DFT results

Crystal; Case; Theory; Result
gaseous Ti(C17H29)(C7H7) (C17H29 has SMILES CC(C)c1c[c-](C(C)C)c(C(C)C)c1C(C)C, C7H7 has SMILES C1=CC=C[CH-]C=C1); from the crystal with space group P21/c, 4 formula units per primitive cell, hypothetical packing copied from the Zr analogue; r2SCAN on geometries relaxed in each spin; energy of the S = 1 state relative to the S = 0 state 94 kJ/mol
gaseous Ni(S2CNEt2)2; from the crystal with space group P21/c, 2 formula units per primitive cell; r2SCAN on an unrelaxed geometry taken from a crystal; energy of the S = 1 state relative to the S = 0 state 99 kJ/mol
gaseous FeRu2(CO)12; from the crystal with space group Aea2, 4 formula units per primitive cell; r2SCAN on an unrelaxed geometry taken from a crystal; "energy of the S = 1 state relative to the S = 0 state 169 kJ/mol; energy of the S = 2 state relative to the S = 0 state 423 kJ/mol; energy of the S = 3 state relative to the S = 0 state 754 kJ/mol; energy of the S = 4 state relative to the S = 0 state 1098 kJ/mol; energy of the S = 5 state relative to the S = 0 state 1463 kJ/mol"
gaseous Nb(C9H20N3)(NMe2)4 (C9H20N3 has SMILES CCN=C([N-]C(C)(C)C)N(C)C); from the crystal with space group P21/c, 4 formula units per primitive cell, hypothetical packing copied from the Ta analogue; r2SCAN on an unrelaxed geometry taken from a crystal; energy of the S = 1 state relative to the S = 0 state 216 kJ/mol
gaseous Mo(C9H14Si)2 (C9H14Si has SMILES C[Si](C)(C)c1ccccc1); from the crystal with space group P212121, 4 formula units per primitive cell, hypothetical packing copied from the Cr analogue; r2SCAN on an unrelaxed geometry taken from a crystal; energy of the S = 1 state relative to the S = 0 state 151 kJ/mol
gaseous Rh2(C11H19N2)4 (C11H19N2 has SMILES CC(C)(C)c1cc(C(C)(C)C)[n-]n1); from the crystal with space group C2/c, 2 formula units per primitive cell; r2SCAN on an unrelaxed geometry taken from a crystal; "energy of the S = 1 state relative to the S = 0 state 112 kJ/mol; energy of the S = 2 state relative to the S = 0 state 311 kJ/mol; energy of the S = 3 state relative to the S = 0 state 545 kJ/mol"